## otherwise hydrogen-covered silicon (001)-(2×1) surface, reaction Si2H6(g) → SiH3* + SiH3* (dissociative adsorption; SiH3 goes to the Si atom and SiH3 to the C atom) at the two atoms of one dimer (bare Si and bare C), 2.36 nm² supercell
transition-state theory on HSE06-D3(BJ)//r2SCAN+rVV10 results
remark: r2SCAN+rVV10 missed its lab check on barriers
log10 of the rate constant of crossing the barrier in s⁻¹ (from the adsorbed state, 800 °C): 10.0
log10 of the rate constant of crossing the barrier in s⁻¹ (from the adsorbed state, 1000 °C): 10.3

## amorphous oxide with a metal composition of In:Ga:Zn = 1:1:4, Ga atom (bonded to 4 O; 3.99 Å from the defect) at interstitial H (charge -1; as H on metal; nearest metals Zn at 1.6 Å, Zn at 1.7 Å, Zn at 2.9 Å, Ga at 3.2 Å and In at 3.5 Å)
r²SCAN results
remark: such values missed their lab check; a learned potential made the glass; usually not the lowest form at this charge; includes a lasting rearrangement of the glass
quadrupole coupling C_Q of ⁷¹Ga: -17.8 MHz
field-gradient asymmetry η: 0.87

## wurtzite gallium mononitride, S-vacancy pair (S(N)–Vac(Ga)), charge -2, atom: N with 3 Ga at 1.85 Å, 2.1 Å from the defect
r2SCAN ΔSCF results
remark: such values missed their lab check
core-level N 1s binding-energy shift (relative to the perfect crystal): -2.21 eV
initial-state part of the N 1s shift (relative to the perfect crystal): -2.24 eV
final-state (screening) part of the N 1s shift (relative to the perfect crystal): 0.03 eV

## exchange reaction HF + [TeOF2(OH)3]⁻ ⇌ H2O + [TeOF3(OH)2]⁻ in aq. solution
ωB97M-V/SMD//B3LYP-D4 with 12 explicit outer waters plus a DLPNO-CCSD(T) correction found without them results
remark: not checked against measurements, and ωB97M-V/SMD's mean absolute error on binding constants is 1.8 log units
log10 of the equilibrium constant at 25 °C: 2.2

## amorphous oxide with a metal composition of In:Ga:Zn = 2:1:2, In atom (bonded to 5 O at 2.08 to 2.28 Å), quenched sample no. 2, free of defects
HSE06 on r2SCAN geometries results
remark: such values missed their lab check, which had only other elements; a learned potential made the glass
quadrupole coupling C_Q of ¹¹⁵In: -245 MHz

## reaction cyclo[CH(SiH)CHCHCHCH]* → cyclo[CH(Si)CHCHCHCH]* + H* on Si-terminated TiSi(210) (axes b < c < a)
optB88-vdW//rev-vdW-DF2 results
remark: the same calculation in rev-vdW-DF2 missed its lab check
activation barrier from the adsorbed reactant: 0.67 eV

## amorphous oxide with a metal composition of In:Ga:Zn = 2:2:1, H atom (of a hydroxyl; nearest O at 0.977 and 1.81 Å; its O has In at 2.09 Å (which has 5 O), In at 2.28 Å (6 O)) at interstitial H (charge +1; as a hydroxyl; nearest metals In at 2.4 Å, In at 2.6 Å, Ga at 2.7 Å, In at 3.1 Å and In at 3.3 Å)
r²SCAN results
remark: such values missed their lab check, which had only other elements; a learned potential made the glass; includes a lasting rearrangement of the glass
quadrupole coupling C_Q of ²H: 0.259 MHz
field-gradient asymmetry η: 0.06

## the gas-phase dissociative ionization e⁻ + TaCl3(NEtMe) → TaCl2(NEtMe)⁺ + Cl + 2 e⁻
ωB97M-V//ωB97X-D3(BJ) results
remark: not checked against measurements
thermochemical threshold energy at 0 K: 11.12 eV